First-principles data

* freestanding (100)-oriented brookite (Pbca) TiO<sub>2</sub> film 6 cation layers thick, indices for (a, b, c) = (9.2, 5.4, 5.1) Å, 1 HF(ads) per 28 Å² on each side: HSE06 on r2SCAN+rVV10 geometries (remark: this method missed its lab check; sensitive to the arrangement of H; the k-mesh can miss a band edge) ionization energy (IE) from the bulk VBM to the mean vacuum level of the two faces 8.99 eV